Calculated properties

We ran LDA on ordered W₀.₃₇₅Mo₀.₆₂₅ (#229) and found that its mean density of states in a window of roughly ±0.2 eV centred on EF is 0.564 states/eV per atom.